Simulation summary

compound, space group, case, theory, remark, ΔE_f [eV per atom], experiment
Co2PtNi, Pmmm, -, vdW-DF-cx, -, -0.02, -
SnP₂, Pa3̄, -, MACE-MPA-0 (machine-learned potential), -, -0.01, -
Ba₂ScTaO₆, Pmm2, -, DFT-PBEsol, doubtful: it includes the strain energy of another functional's geometry, -3.23, -
LuPtBi, P4₂/mmc, -, SevenNet-0 (machine-learned potential), -, -0.83, -
TaWS₂Se₂, P3m1, -, DFT (LDA), -, -0.90, -
B31 nickel monosilicide, -, -, DFT-PBE, doubtful: it includes the strain energy of another functional's geometry, -0.47, formation enthalpy -89.6 kJ/mol (298 K)
CuGaAl, F4̄3m, -, DFT-PBEsol, -, -0.15, -
Na₆SiSe, P6̄m2, -, SCAN, doubtful: it includes the strain energy of another functional's geometry, -0.36, -
Fe₅Co₂MnPtNi, Pm, -, SevenNet-l3i5 (machine-learned potential), -, -0.06, -
InWN₂, P6₃/mmc, -, DFT (LDA), doubtful: it includes the strain energy of another functional's geometry, -0.32, -
CrTiNbN₃, P3̄m1, "P3̄m1 configuration, 33% heteroatomic pairs", PET-OMat-S (machine-learned potential), -, -1.06, -
YMo₆S₈, R3̄, -, SevenNet-l3i5 (machine-learned potential), -, -0.93, -
AuIn₃Sn₄, C2/m, -, DFT-PBEsol, doubtful: it relaxed to a cell whose proportions differ from the given one's by over 8%, 0.03, -
Ca2FePtAs2, Pmc21, -, DFT-PBE, -, -0.74, -
Hf₂SiGeO₈, Pmmm, -, DFT-PBEsol, -, -2.79, -
NiZrO3, R3c, -, revPBE, doubtful: it includes the strain energy of another functional's geometry, -2.29, -